crystal	symmetry	case	functional	remark	energy in BEEF-vdW above the mixture of its competing phases [meV per atom]
Bi2O2Te	I4/mmm	compare: mixture	BEEF-vdW against the same mixture relaxed again	-	8
rhombohedral BiInTe2	R-3m, no. 166	compare: mixture	BEEF-vdW against the same mixture relaxed again	relaxed again to a volume 10% larger than its try's	-3